DFT results

Task: estimate the DFT (r2SCAN) result for FrPtAtO6 [P312, no. 149].
Answer: E_form -0.66 eV per atom

Task: estimate the r2SCAN+rVV10 result for Cs2PbMgBr6 [Fm-3m].
Answer: E_form -1.67 eV per atom

Q: What does DFT (r2SCAN) give for Ru4InSb12 [Im-3, no. 204]?
A: The E_form is -0.16 eV per atom.

Task: estimate the DFT (r2SCAN) result for Sr6NiCu [P-31c, no. 163].
Answer: E_form 0.03 eV per atom